Simulation summary

We ran PBEsol ΔSCF on r2SCAN geometries on the Li–vacancy complex (Li_Al–V_N) in wurtzite aluminum nitride (charge -1, atom: Al with 3 N at 1.89 to 1.90 Å, 1.9 Å from the defect) (remark: such values missed their lab check, which had only other elements) and found that its Al 2p XPS chemical shift relative to the defect-free host is -0.24 eV.